We ran transition-state theory on ωB97M-V//r²SCAN+rVV10 on HfCl4 adsorbed on GaN(0001) with 75% of the surface Ga atoms bearing OH and 25% bearing H2O (1.05 nm² supercell) (remark: not checked against measurements; includes a surface proton's move; the polar slab has an unscreened field; the slab has a lower form) and found that its Arrhenius activation energy of molecular desorption (250 °C) is 2.15 eV, its log10 of the rate constant of molecular desorption in s⁻¹ (150 °C) is -6.7, its log10 of the rate constant of molecular desorption in s⁻¹ (250 °C) is -1.8, its log10 of the rate constant of molecular desorption in s⁻¹ (350 °C) is 1.5 and its log10 of the rate constant of molecular desorption in s⁻¹ (450 °C) is 3.9.

When (dimethylamino)dimethyl(3,3,3-trifluoropropyl)silane adsorbed on clean TiN(100) (1.16 nm² supercell) is calculated with transition-state theory on optB88-vdW//r²SCAN+rVV10 (remark: not checked against measurements), the Arrhenius activation energy of molecular desorption (250 °C) is 1.28 eV, the log10 of the rate constant of molecular desorption in s⁻¹ (150 °C) is 4.9, the log10 of the rate constant of molecular desorption in s⁻¹ (250 °C) is 7.9, the log10 of the rate constant of molecular desorption in s⁻¹ (350 °C) is 9.9 and the log10 of the rate constant of molecular desorption in s⁻¹ (450 °C) is 11.2.